Simulation summary

HSE06 on r2SCAN geometries run on a-Ga-Zn-O (cation ratio Ga:Zn = 1:1), O vacancy holding one H (charge 0; as H on metal; the missing O was bonded to 3 Ga; nearest metals Ga at 1.8 Å, Ga at 1.9 Å, Ga at 2.3 Å, Zn at 3.1 Å and Zn at 3.2 Å) (remark: not checked against measurements; a learned potential made the glass; this form is never the stable one in HSE06) finished: standard deviation of the full EPR spectrum due to In, Ga and H hyperfine splittings = 71.7 mT, root-mean-square width of the entire electron spin resonance spectrum arising from indium, gallium and hydrogen hyperfine interactions (neglecting the nucleus that broadens it most) = 27.7 mT, spin participation ratio (as a fraction of a cell of about 160 atoms) = 0.039
HSE06 on r2SCAN geometries run on amorphous In-Ga oxide (In:Ga = 1:2), O vacancy holding one H (charge 0; as H on metal; the missing O was bonded to 1 In and 2 Ga; nearest metals Ga at 1.6 Å, Ga at 1.7 Å, In at 2.9 Å, Ga at 3.1 Å and Ga at 3.2 Å) (remark: not checked against measurements; a learned potential made the glass; this form is never the stable one in HSE06) finished: standard deviation of the full EPR spectrum due to In, Ga and H hyperfine splittings = 155.5 mT, root-mean-square width of the entire electron spin resonance spectrum arising from indium, gallium and hydrogen hyperfine interactions (neglecting the nucleus that broadens it most) = 63.7 mT, spin participation ratio (as a fraction of a cell of about 180 atoms) = 0.039
r2SCAN run on amorphous InGaZnO4, O vacancy holding one H (charge 0; as H on metal; the missing O was bonded to 1 Ga and 2 Zn; nearest metals Zn at 1.9 Å, Ga at 1.9 Å, Zn at 2.2 Å, Ga at 2.8 Å and Zn at 2.9 Å) (remark: not checked against measurements; a learned potential made the glass; the structure isn't a minimum in HSE06; this form is never the stable one in HSE06) finished: standard deviation of the full EPR spectrum due to In, Ga and H hyperfine splittings = 36.0 mT, root-mean-square width of the entire electron spin resonance spectrum arising from indium, gallium and hydrogen hyperfine interactions (neglecting the nucleus that broadens it most) = 9.3 mT, spin participation ratio (as a fraction of a cell of about 170 atoms) = 0.047
LAK on r2SCAN geometries run on a-In-Ga-O (cation ratio In:Ga = 1:1), O vacancy (charge +1; the missing O was bonded to 2 In and 1 Ga; nearest metals Ga at 2.0 Å, In at 2.1 Å, In at 2.2 Å, Ga at 3.7 Å and In at 3.7 Å) (remark: not checked against measurements; a learned potential made the glass; this form is never the stable one in HSE06) finished: standard deviation of the full EPR spectrum due to In, Ga and H hyperfine splittings = 101.5 mT, root-mean-square width of the entire electron spin resonance spectrum arising from indium, gallium and hydrogen hyperfine interactions (neglecting the nucleus that broadens it most) = 54.9 mT, spin participation ratio (as a fraction of a cell of about 180 atoms) = 0.070
LAK on r2SCAN geometries run on amorphous In-Ga-Zn oxide (In:Ga:Zn = 2:1:3), interstitial H (charge 0; as H on metal; nearest metals Zn at 1.6 Å, Zn at 1.7 Å, Zn at 1.9 Å, Zn at 3.2 Å and Zn at 3.2 Å) (remark: not checked against measurements; a learned potential made the glass; the structure isn't a minimum in HSE06; this form is never the stable one in HSE06) finished: standard deviation of the full EPR spectrum due to In, Ga and H hyperfine splittings = 11.9 mT, root-mean-square width of the entire electron spin resonance spectrum arising from indium, gallium and hydrogen hyperfine interactions (neglecting the nucleus that broadens it most) = 9.1 mT, spin participation ratio (as a fraction of a cell of about 160 atoms) = 0.073
r2SCAN run on a-InGaZnO (In:Ga:Zn = 2:1:2), O vacancy (charge +1; the missing O was bonded to 2 In and 2 Zn; nearest metals Zn at 1.8 Å, Zn at 1.9 Å, In at 2.2 Å, In at 2.6 Å and Ga at 3.3 Å) (remark: not checked against measurements; a learned potential made the glass; it may ionize in a larger cell; this form is never the stable one in HSE06) finished: standard deviation of the full EPR spectrum due to In, Ga and H hyperfine splittings = 31.0 mT, root-mean-square width of the entire electron spin resonance spectrum arising from indium, gallium and hydrogen hyperfine interactions (neglecting the nucleus that broadens it most) = 11.6 mT, spin participation ratio (as a fraction of a cell of about 160 atoms) = 0.081
HSE06 on r2SCAN geometries run on a-In-Zn-O (cation ratio In:Zn = 2:1), O vacancy holding two H (charge +1; as two H on metals; the missing O was bonded to 2 In and 2 Zn; nearest metals Zn at 2.1 Å, In at 2.3 Å, In at 2.5 Å, In at 3.0 Å and Zn at 3.3 Å) (remark: not checked against measurements; a learned potential made the glass; the structure isn't a minimum in HSE06; this form is never the stable one in HSE06) finished: standard deviation of the full EPR spectrum due to In, Ga and H hyperfine splittings = 37.5 mT, root-mean-square width of the entire electron spin resonance spectrum arising from indium, gallium and hydrogen hyperfine interactions (neglecting the nucleus that broadens it most) = 28.6 mT, spin participation ratio (as a fraction of a cell of about 170 atoms) = 0.122
HSE06 on r2SCAN geometries run on a-InGaZnO (In:Ga:Zn = 1:3:2), O vacancy holding one H (charge 0; as H on metal; the missing O was bonded to 1 In and 2 Ga; nearest metals Ga at 1.6 Å, Ga at 1.9 Å, In at 2.5 Å, Zn at 3.3 Å and In at 3.5 Å) (remark: not checked against measurements; a learned potential made the glass; it may ionize in a larger cell; this form is never the stable one in HSE06) finished: standard deviation of the full EPR spectrum due to In, Ga and H hyperfine splittings = 128.2 mT, root-mean-square width of the entire electron spin resonance spectrum arising from indium, gallium and hydrogen hyperfine interactions (neglecting the nucleus that broadens it most) = 78.9 mT, spin participation ratio (as a fraction of a cell of about 170 atoms) = 0.034
r2SCAN run on a-Ga-Zn-O (cation ratio Ga:Zn = 5:1), O vacancy holding one H (charge 0; with one electron trapped on metals) (remark: not checked against measurements; a learned potential made the glass; such forms are almost never the stable ones; some sites may ionize in a larger cell; some sites aren't minima in HSE06) finished: rms width of the whole ESR spectrum from In, Ga and H hyperfine splittings (mean of 21 sites) = 93.8 mT, square root of the second central moment of the full In, Ga and H EPR hyperfine pattern, minimum over 21 sites = 43.8 mT, square root of the second central moment of the full In, Ga and H EPR hyperfine pattern, maximum over 21 sites = 191.3 mT, 1σ spread among 21 sites in the standard deviation of the whole electron spin resonance pattern due to indium, gallium and hydrogen hyperfine splittings = 42.5 mT
r2SCAN run on amorphous In-Ga-Zn oxide (In:Ga:Zn = 1:3:6), interstitial H (charge 0; with a neutral H atom or a hole on O) (remark: not checked against measurements; a learned potential made the glass; such forms are almost never the stable ones; some sites aren't minima in HSE06; most sites ionize in HSE06) finished: rms width of the whole ESR spectrum from In, Ga and H hyperfine splittings (mean of 11 sites) = 14.8 mT, square root of the second central moment of the full In, Ga and H EPR hyperfine pattern, minimum over 11 sites = 6.3 mT, square root of the second central moment of the full In, Ga and H EPR hyperfine pattern, maximum over 11 sites = 23.4 mT, 1σ spread among 11 sites in the standard deviation of the whole electron spin resonance pattern due to indium, gallium and hydrogen hyperfine splittings = 5.4 mT
LAK on r2SCAN geometries run on a-InGaZnO (In:Ga:Zn = 3:2:1), O vacancy holding one H (charge 0; as H on metal; the missing O was bonded to 1 In, 1 Ga and 1 Zn; nearest metals Zn at 1.9 Å, Ga at 1.9 Å, In at 2.2 Å, Ga at 3.3 Å and Ga at 3.8 Å) (remark: not checked against measurements; a learned potential made the glass; this form is never the stable one in HSE06) finished: standard deviation of the full EPR spectrum due to In, Ga and H hyperfine splittings = 287.2 mT, root-mean-square width of the entire electron spin resonance spectrum arising from indium, gallium and hydrogen hyperfine interactions (neglecting the nucleus that broadens it most) = 184.9 mT, spin participation ratio (as a fraction of a cell of about 170 atoms) = 0.050
r2SCAN run on amorphous Ga2O3, interstitial H (charge 0; as unbonded H; nearest metals Ga at 2.6 Å, Ga at 2.9 Å, Ga at 2.9 Å, Ga at 2.9 Å and Ga at 3.0 Å) (remark: not checked against measurements; a learned potential made the glass; the structure isn't a minimum in HSE06; this form is never the stable one in HSE06) finished: standard deviation of the full EPR spectrum due to In, Ga and H hyperfine splittings = 24.5 mT, root-mean-square width of the entire electron spin resonance spectrum arising from indium, gallium and hydrogen hyperfine interactions (neglecting the nucleus that broadens it most) = 2.1 mT, spin participation ratio (as a fraction of a cell of about 180 atoms) = 0.012